DFT results

## Si(111) with a single bromine atom chemisorbed on each first-layer silicon atom, etch step (*Si)3SiBr + HF(g) → (*Si)3SiF + HBr(g) (HF replacing Br), 1.15 nm² cell
transition-state theory on HSE06-D3(BJ)//r2SCAN+rVV10 with a CCSD(T) cluster correction results
remark: r2SCAN+rVV10 missed its lab check on barriers; a higher saddle may lie on the way
log10 of the elementary-step rate per free surface site in s⁻¹ from the gas at p = 1 Torr and T = 25 °C: -28.1
log10 of the elementary-step rate per free surface site in s⁻¹ from the gas at p = 1 Torr and T = 250 °C: -15.0
log10 of the elementary-step rate per free surface site in s⁻¹ from the gas at p = 1 Torr and T = 600 °C: -7.9
log10 of the rate constant in s⁻¹ for passage from the adsorbed state through the TS at 25 °C: -21.7

## Si0.5Ge0.5(100) with coadsorbed OH (on every dimer Si) and H (on every dimer Ge) in an alternating-side pattern along the row, etch step (*Ge)(*GeH)(*Si)Si(OH) + HBr(g) → (*Ge)(*GeH)(*Si)SiBr + H2O(g) (HBr replacing OH), at the Si that starts bonded to O at 1.66, Si at 2.36, Ge at 2.40 and Ge at 2.47 Å, whose 1.66 Å bond breaks, 1.22 nm² cell
transition-state theory on rev-vdW-DF2//r2SCAN+rVV10 results
remark: r2SCAN+rVV10 missed its lab check on barriers; one random arrangement of the alloy
log10 of the elementary-step rate per free surface site in s⁻¹ from the gas at p = 1 Torr and T = 25 °C: -2.0
log10 of the elementary-step rate per free surface site in s⁻¹ from the gas at p = 1 Torr and T = 250 °C: -0.3
log10 of the elementary-step rate per free surface site in s⁻¹ from the gas at p = 1 Torr and T = 600 °C: 0.7
log10 of the rate constant in s⁻¹ for passage from the adsorbed state through the TS at 25 °C: 1.1
log10 of the rate constant in s⁻¹ for passage from the adsorbed state through the TS at 250 °C: 5.8
log10 of the rate constant in s⁻¹ for passage from the adsorbed state through the TS at 600 °C: 8.4

## amorphous SiO2 with a surface OH density of 4.1 nm⁻², etch step (*O)2SiCl2 + HCl(g) → (*O)SiCl3 + *OH (HCl breaking the Si-O back bond; once the site has reacted with 1 HCl), at the Si that starts bonded to O at 1.60, O at 1.61, Cl at 2.03 and Cl at 2.04 Å, whose 1.61 Å bond breaks, 1.45 nm² cell
transition-state theory on HSE06-D3(BJ)//r2SCAN+rVV10 results
remark: r2SCAN+rVV10 missed its lab check on barriers; one patch of a glass that a learned potential made; one site of one small amorphous model; the surface is metastable, as it has a lower form
log10 of the elementary-step rate per free surface site in s⁻¹ from the gas at p = 1 Torr and T = 25 °C: -15.9
log10 of the elementary-step rate per free surface site in s⁻¹ from the gas at p = 1 Torr and T = 250 °C: -8.2
log10 of the elementary-step rate per free surface site in s⁻¹ from the gas at p = 1 Torr and T = 600 °C: -4.0
log10 of the rate constant in s⁻¹ for passage from the adsorbed state through the TS at 25 °C: -13.0
log10 of the rate constant in s⁻¹ for passage from the adsorbed state through the TS at 250 °C: -2.4
log10 of the rate constant in s⁻¹ for passage from the adsorbed state through the TS at 600 °C: 3.2

## β-Si3N4(0001) with a mixed termination of 6.0 NH2 nm⁻² and 6.0 NH nm⁻², etch step (*N)SnF3 + H2O(g) → *NH + SnF3(OH)(g) (H2O breaking the last Sn-N back bond; once the site has reacted with 2 HF; Sn in place of the reacting Si atom; the site also has a dative bond to *NH; the site also has a dative bond to *NH2), 1.50 nm² cell
transition-state theory on rev-vdW-DF2//r2SCAN+rVV10 results
remark: r2SCAN+rVV10 missed its lab check on barriers; the products lie above the transition state
log10 of the elementary-step rate per free surface site in s⁻¹ from the gas at p = 1 Torr and T = 25 °C: -10.7
log10 of the elementary-step rate per free surface site in s⁻¹ from the gas at p = 1 Torr and T = 250 °C: -5.3
log10 of the elementary-step rate per free surface site in s⁻¹ from the gas at p = 1 Torr and T = 600 °C: -2.2
log10 of the rate constant in s⁻¹ for passage from the adsorbed state through the TS at 25 °C: -8.1
log10 of the rate constant in s⁻¹ for passage from the adsorbed state through the TS at 250 °C: 0.5
log10 of the rate constant in s⁻¹ for passage from the adsorbed state through the TS at 600 °C: 5.2

## Cl-covered Ge(111), reaction AsH3(g) + Cl* → AsH2* + HCl(g) (exchange with a surface group; the two bonds swap partners) at a surface Ge atom, 1.25 nm² cell
transition-state theory on HSE06-D3(BJ)//r2SCAN+rVV10 with a ωB97M-V cluster correction results
remark: not checked against measurements
common logarithm of the barrier-crossing frequency per free site, in s⁻¹, from the gas at 1 Torr and 300 °C: -12.1
common logarithm of the barrier-crossing frequency per free site, in s⁻¹, from the gas at 1 Torr and 400 °C: -10.0
common logarithm of the barrier-crossing frequency per free site, in s⁻¹, from the gas at 1 Torr and 500 °C: -8.4